Simulation summary

Crystal; System; Functional; Remark; Segregation energy from a substitutional site in bulk Cu (negative if bound) (most stable site) [eV]
Y at the Σ13 (320)[001] symmetric tilt grain boundary in fcc Cu; one solute atom per 0.69 nm²; DFT-r2SCAN; this method missed its lab check; -1.82